{"compound": "monoclinic hafnium(IV) oxide", "space_group": "P2_1/c", "system": "S_{O}, 3-fold Hf-coordinated O site, mean distance 2.08 Å, total magnetic moment 0 μB for q = +4 and 1 μB for q = +3, metastable configuration for q = +3", "method": "HSE", "remark": "it has rearranged away from the named sites; the same atoms are lower as another defect; one charge is never the lowest (negative U); the carrier moves to other atoms on the way, and a lower barrier may exist; such barriers missed their lab check, and real ones can be far lower", "classical capture barrier from the configuration-coordinate curves (electron capture at charge +4) [eV]": 1.91, "Marcus capture barrier (electron capture at charge +4) [eV]": 0.22}
{"compound": "4H-SiC", "space_group": "P63mc", "system": "B on Si's site, on the hexagonal site of Si, net spin 1 μB at charge 0 and 0 μB at charge -1", "method": "HISS", "remark": "the carrier changes its orbital on the way; from an extrapolated curve; such barriers missed their lab check, and real ones can be far lower", "classical capture barrier from the configuration-coordinate curves (hole capture at charge -1) [eV]": 0.05}
{"compound": "elemental silicon-I", "system": "nearest-neighbor Zn_{Si}–Pt_{Si} pair, overall spin moment 0 μB when the defect charge is 0, 1 μB when it is -1", "method": "HSE", "remark": "from an extrapolated curve; such barriers missed their lab check, and real ones can be far lower", "classical capture barrier from the configuration-coordinate curves (electron capture at charge 0) [eV]": 0.01}
{"compound": "beta-Si3N4", "space_group": "P63/m", "system": "Os on Si's site, net spin 0 μB at charge -2 and 1 μB at charge -3", "method": "r²SCAN", "remark": "one charge is never the lowest (negative U); the spin is unsure; such barriers missed their lab check, and real ones can be far lower", "classical capture barrier from the configuration-coordinate curves (electron capture at charge -2) [eV]": 0.23, "Marcus capture barrier (electron capture at charge -2) [eV]": 0.06, "Marcus capture barrier (hole capture at charge -3) [eV]": 1.52}
{"compound": "α-quartz silicon(IV) oxide", "space_group": "P3_221", "system": "Os_{Si}, M_tot = 3 μ_B at q = -1, M_tot = 2 μ_B at q = -2, metastable state at q = -1", "method": "HISS", "remark": "such barriers missed their lab check, and real ones can be far lower", "classical capture barrier from the configuration-coordinate curves (electron capture at charge -1) [eV]": 0.83, "Marcus capture barrier (electron capture at charge -1) [eV]": 0.35}